Computed values

Ru (P63/mmc), Cr on Ru's site at the I2 stacking fault on (0001) by r2SCAN (remark: this method missed its lab check) => change in fault energy per 1% of sites, estimated for a dilute random solid solution -8.3 mJ/m²